First-principles data

At the r2SCAN+rVV10 level, the etch step *GaF + HF(g) → *GaF-F + H (on 1 O), where F is shared with In (HF splitting its H-F bond; once the site has reacted with 1 HF) on clean amorphous InGaZnO4 surface (at a site with one Ga that starts bonded to O at 1.87, O at 1.89, O at 1.90, O at 1.94 and F at 2.20 Å, 1.16 nm² cell) (remark: one patch of a glass that a learned potential made; the reference surface relaxed to a lower form) shows a vibrational zero-point correction to ΔE_ads of the unreacted molecule of 0.1 eV. At the r2SCAN+rVV10 level, the reaction O-H* + SiH2Cl2 → O-SiH2Cl* + HCl (first ligand exchange) on hydroxylated anatase TiO2(001) with 4.7 terminal OH/nm² (1.28 nm² surface cell) (remark: a more strongly bound state lies off this path) shows a zero-point vibrational contribution to ΔE_ads in the pre-reaction state of 0.02 eV. According to r2SCAN+rVV10, the reaction N-WF3(NH2)2* + NH3 → N-WF2(NH2)3* + HF (co-reactant's ligand exchange; following N-H* + WF6 → N-WF5* + HF and then N-WF5* + NH3 → N-WF4(NH2)* + HF and then N-WF4(NH2)* + NH3 → N-WF3(NH2)2* + HF; the grafted W is bonded to one N of the surface; one surface proton has also moved) on β-Si3N4(0001) terminated with 6.0 NH2 and 6.0 NH groups per nm² (1.50 nm² supercell) (remark: includes a rearrangement of the surface; other bonds change too) has a ΔZPE_ads (pre-reaction state) of 0.22 eV.